## Nd₂MgZnAs₂O₂ [P4̄m2]
a photovoltaic cell's simulation (drift-diffusion, with HSE06's gap and AMSET on r2SCAN's bands) results
optical-to-electrical conversion efficiency under 450 nm laser irradiation: 36.19 %
FF under 450 nm laser irradiation: 84 %
Isc per watt of incident laser power at 450 nm: 324 mA/W
open-circuit voltage (VOC) at a laser wavelength of 450 nm: 1.33 V

## Hf₃Cu₄Si₂ [P6̄2m]
r2SCAN results
shear modulus: 90 GPa
tensile modulus: 228 GPa

## τ7-Fe₂Al₃Si₃, (010) surface plane, nonmagnetic calculation
r2SCAN results
workfunction: 4.5 eV

## scheelite-type BaMoO4 [I41/a]
r2SCAN results
theoretical density: 4.90 g cm⁻³
decomposition energy (negative if stable): -114 meV/atom
atomisation energy per atom: 5.91 eV atom⁻¹
experimental value: density 4.975 g/cm³ (298 K)

## LaFe₂H₆ [P6/mmm]
r2SCAN results
shear modulus: 61 GPa
tensile modulus: 151 GPa

## Li2InAlS4 [I-4]
r2SCAN results
volume: 21 Å^3/atom

## cubic boron phosphide
r2SCAN+U+rVV10 results
formation energy: -0.5 eV atom⁻¹
experimental value: formation enthalpy -29 kcal/mol (cubic, 295 K, from violet phosphorus)

## Ni2AlO4 [Fd-3m]
r2SCAN results
remark: the magnetic order is undecided
magnetization M: 0.4 μB/atom

## K₂HgSnSe₄ [I4̄2m]
r2SCAN results
shear modulus: 13 GPa
tensile modulus: 33 GPa

## Zr9Mo4Ni [P63/mmc]
PBEsol+DMFT at 600 K with a fixed double counting results
DMFT magnetic-ion character of the band-edge states (lesser of the two edge values, 0 if there is no gap or a broad band defines it): 0.00 %

## BiInTe [P2₁/m]
r2SCAN+rVV10 results
B0: 25 GPa

## LiSn(PO₄)(OH) [P1̄]
r2SCAN results
volume: 12 Å^3/atom

## MnCu2Ag [Fm-3m]
r2SCAN results
volume: 14 Å^3/atom

## YInS₃ [Pnma], (121) surface plane
r2SCAN results
surface energy: 0.5 J m⁻²

## quadruple perovskite LaCu₃Fe₄O₁₂
r2SCAN+U results
theoretical density: 6.04 g cm⁻³
decomposition energy (negative if stable): 23 meV/atom

## KCu₂NbS₄ [Ama2]
HSE06 results
theoretical min. direct gap: 2.73 eV